amorphous ternary oxide containing gallium and zinc in a mole ratio of 2 to 1, O atom (bonded to 2 Ga and 1 Zn; 1.91 Å from the defect) at interstitial H (charge +1; as a hydroxyl; nearest metals Zn at 2.4 Å, Ga at 2.4 Å, Ga at 2.6 Å, Zn at 2.6 Å and Ga at 2.8 Å) / r2SCAN (remark: such values missed their lab check; a learned potential made the glass; includes a lasting rearrangement of the glass) / quadrupole coupling C_Q of ¹⁷O 5.23 MHz / field-gradient asymmetry η 0.24
amorphous ternary oxide containing indium and zinc in a mole ratio of 1 to 1, O atom (bonded to 1 In and 3 Zn; 3.17 Å from the defect) at an O vacancy (charge 0; the missing O was bonded to 1 In and 3 Zn; nearest metals In at 1.9 Å, Zn at 2.0 Å, Zn at 2.3 Å, Zn at 2.4 Å and In at 2.9 Å) / HSE06 on r²SCAN geometries (remark: such values missed their lab check; a learned potential made the glass; it may ionize in a larger cell) / quadrupole coupling C_Q of ¹⁷O -1.78 MHz
amorphous ternary oxide containing indium and zinc in a mole ratio of 5 to 1, O atom (bonded to 4 In at 2.12 to 2.54 Å), pristine, quenched model 5 / LAK on r²SCAN geometries (remark: such values missed their lab check; a learned potential made the glass) / quadrupole coupling C_Q of ¹⁷O 2.74 MHz
amorphous In-Ga-Zn-O (In:Ga:Zn = 2:1:3), O atom (of a hydroxyl; neighbours Zn at 1.94 Å (which has 4 O), Zn at 2.08 Å (4 O), Zn at 2.26 Å (5 O); H at 0.996 Å; 1.0 Å from the defect) at interstitial H (charge -1; as a hydroxyl; nearest metals Zn at 2.3 Å, Zn at 2.3 Å, Zn at 2.5 Å, Zn at 2.6 Å and Zn at 2.8 Å) / HSE06 on r²SCAN geometries (remark: such values missed their lab check; a learned potential made the glass; metals trap two of the electrons, and in HSE06 such forms are almost never as stable as charge +1; includes a lasting rearrangement of the glass; the sign means little, as η is near 1) / quadrupole coupling C_Q of ¹⁷O 4.00 MHz / field-gradient asymmetry η 0.97
amorphous ternary oxide containing gallium and zinc in a mole ratio of 1 to 1, O atom (bonded to 2 Ga and 1 Zn; 3.20 Å from the defect) at an O vacancy holding one H (charge -1; as H on metal; the missing O was bonded to 2 Ga and 1 Zn; nearest metals Ga at 1.7 Å, Ga at 2.0 Å, Zn at 2.2 Å, Ga at 3.6 Å and Ga at 3.6 Å) / HSE06 on r²SCAN geometries (remark: such values missed their lab check; a learned potential made the glass; metals trap two of the electrons) / quadrupole coupling C_Q of ¹⁷O 6.09 MHz
amorphous In-Ga-Zn-O (In:Ga:Zn = 2:1:2), O atom (bonded to 2 In and 2 Zn; 3.09 Å from the defect) at interstitial H (charge -1; as H on metal; nearest metals In at 1.8 Å, In at 2.2 Å, Ga at 2.7 Å, Zn at 2.8 Å and Ga at 2.9 Å) / LAK on r²SCAN geometries (remark: such values missed their lab check; a learned potential made the glass; usually not the lowest form at this charge) / quadrupole coupling C_Q of ¹⁷O -1.60 MHz
amorphous ternary oxide containing indium and gallium in a mole ratio of 2 to 1, O atom (bonded to 2 In and 1 Ga; 3.61 Å from the defect) at interstitial H (charge -1; as H on metal; nearest metals Ga at 1.7 Å, In at 1.9 Å, In at 2.9 Å, In at 3.2 Å and Ga at 3.6 Å) / r2SCAN (remark: such values missed their lab check; a learned potential made the glass; usually not the lowest form at this charge) / quadrupole coupling C_Q of ¹⁷O 5.50 MHz / field-gradient asymmetry η 0.27
amorphous Ga2O3, O atom (bonded to 3 Ga; 3.12 Å from the defect) at interstitial H (charge +1; as a hydroxyl; nearest metals Ga at 2.5 Å, Ga at 2.5 Å, Ga at 2.6 Å, Ga at 2.8 Å and Ga at 2.8 Å) / HSE06 on r²SCAN geometries (remark: such values missed their lab check; a learned potential made the glass) / quadrupole coupling C_Q of ¹⁷O 5.70 MHz